Computed values

At the r2SCAN level, the manganese vanadium germanide Mn2VGe (F-43m, No. 216) shows a rigidity modulus of 32 GPa and a Young's modulus of 88 GPa.

At the r2SCAN level, ZrB (zirconium monoboride) (Cmcm, No. 63) shows a rigidity modulus of 130 GPa and a Young's modulus of 313 GPa.

According to r2SCAN+U, La4NiMnTi2O12 (P-1) has a rigidity modulus of 76 GPa and a Young's modulus of 198 GPa.

At the r2SCAN+U level, Mn8O48ScTe8Y7 (P-1, No. 2) shows a rigidity modulus of 69 GPa and a Young's modulus of 181 GPa.

At the r2SCAN level, LiMgF3 (R3c) shows a rigidity modulus of 50 GPa and a Young's modulus of 125 GPa.

According to r2SCAN, the neodymium gallium oxide Nd3GaO6 (Cmc21, No. 36) has a rigidity modulus of 56 GPa and a Young's modulus of 148 GPa.

According to r2SCAN+rVV10, InS3Si (P-31m, No. 162) has a rigidity modulus of 20 GPa and a Young's modulus of 51 GPa.

According to r2SCAN, LaCu2Ga3 intermetallic (P6/mmm, No. 191) has a rigidity modulus of 52 GPa and a Young's modulus of 131 GPa.

At the r2SCAN+rVV10 level, titanium dioxide-B shows a rigidity modulus of 67 GPa and a Young's modulus of 182 GPa. When TiO2 (phase not stated) is measured, the shear modulus is 111.5 GPa (ceramic, pore-free) and the Young's modulus is 280 GPa (typical, dense ceramic).

According to r2SCAN, rosiaite-type manganese antimonate has a rigidity modulus of 59 GPa and a Young's modulus of 155 GPa.

At the r2SCAN level, MnAl3 intermetallic (P-3m1, No. 164) shows a rigidity modulus of 69 GPa and a Young's modulus of 168 GPa.

According to r2SCAN, HfIr3 intermetallic (Pm-3m, No. 221) has a rigidity modulus of 168 GPa and a Young's modulus of 425 GPa.

At the r2SCAN+U level, the barium vanadium oxide BaV4O10 (P-1, No. 2) shows a rigidity modulus of 42 GPa and a Young's modulus of 110 GPa.

At the r2SCAN+rVV10 level, CaNi3Ga2 intermetallic (P6/mmm, No. 191) shows a rigidity modulus of 66 GPa and a Young's modulus of 168 GPa.

At the r2SCAN level, Sr3LaMn2O8 (Amm2) shows a rigidity modulus of 78 GPa and a Young's modulus of 198 GPa.

At the r2SCAN+U level, the chromium uranium oxide Cr2UO6 (P-31m, No. 162) shows a rigidity modulus of 89 GPa and a Young's modulus of 235 GPa.

At the r2SCAN level, the lead bismuth vanadium oxide PbBiVO5 (P-1, No. 2) shows a rigidity modulus of 18 GPa and a Young's modulus of 42 GPa.

At the r2SCAN level, the palladium indium silicide Pd7InSi2 (I4/mmm, No. 139) shows a rigidity modulus of 55 GPa and a Young's modulus of 148 GPa.

According to r2SCAN, HfTa4Mo5 intermetallic (P4/mmm, No. 123) has a rigidity modulus of 61 GPa and a Young's modulus of 167 GPa.

According to r2SCAN, ZrIrAs (Pnma) has a rigidity modulus of 89 GPa and a Young's modulus of 233 GPa.

According to r2SCAN, the barium praseodymium palladium oxide BaPr2PdO5 (P4/mbm, No. 127) has a rigidity modulus of 58 GPa and a Young's modulus of 151 GPa.

According to r2SCAN, the barium lanthanum silver telluride BaLaAgTe3 (Cmcm, No. 63) has a rigidity modulus of 10 GPa and a Young's modulus of 27 GPa.

According to r2SCAN+rVV10, K2TiO3 (potassium metatitanate) (Cmcm, No. 63) has a rigidity modulus of 30 GPa and a Young's modulus of 77 GPa.

At the r2SCAN level, the strontium lanthanum aluminum oxide SrLaAl3O7 (Cmm2, No. 35) shows a rigidity modulus of 59 GPa and a Young's modulus of 151 GPa.

At the r2SCAN level, HfSb (P213) shows a rigidity modulus of 61 GPa and a Young's modulus of 155 GPa.

According to r2SCAN+rVV10, ordered ZnSn0.5Si0.5N2 (Pmn21, No. 31) has a rigidity modulus of 92 GPa and a Young's modulus of 236 GPa.

According to r2SCAN+rVV10, LaGa2 (P6/mmm) has a rigidity modulus of 60 GPa and a Young's modulus of 142 GPa.

According to r2SCAN+rVV10, Ag8Cu8ReSe32Sn7Zn8 (I-4, No. 82) has a rigidity modulus of 19 GPa and a Young's modulus of 53 GPa.

According to r2SCAN, the rubidium platinum germanide RbPt5Ge3 (Cmcm, No. 63) has a rigidity modulus of 44 GPa and a Young's modulus of 118 GPa.

At the r2SCAN level, CaP2Si (P41212, No. 92) shows a rigidity modulus of 38 GPa and a Young's modulus of 95 GPa.

According to r2SCAN, GdMg2Sn intermetallic (P4/mmm, No. 123) has a rigidity modulus of 41 GPa and a Young's modulus of 99 GPa.

At the r2SCAN level, the strontium chromium rhenium oxide SrCrReO6 (P312, No. 149) shows a rigidity modulus of 45 GPa and a Young's modulus of 118 GPa.